PBEsol run on SnCd5SeTe5 (Cm, no. 8) finished: DOS near EF (about ±0.4 eV) = 0.286 states/eV per atom
r²SCAN run on Zr8CoNiGa2 (P422, no. 89) finished: DOS near EF (about ±0.4 eV) = 1.206 states/eV per atom, C11 = 167.7 GPa, C12 = 105.6 GPa, C13 = 83.97 GPa, C33 = 148.4 GPa, C44 = 14.59 GPa